We ran r2SCAN on Zr2AuAl2 (C2/m) and found that its spectral extent of optical hyperbolicity is 0.00 eV and its interband ε_2 averaged over 800–2500 nm is 37.
When FeVO4 (Imma) is calculated with r2SCAN+U shifted to the HSE06 gap, the E_onset (direct absorption, α = 1/μm) is 3.20 eV, the computed E_onset − E_g is 0.49 eV, the E_onset (direct absorption, α = 10/μm) is 3.33 eV, the linear absorption coefficient (direct transitions, 589 nm) is 0.00 per μm and the ideal solar cell efficiency η (thickness L = 0.5 μm, direct absorption) is 2.5 %.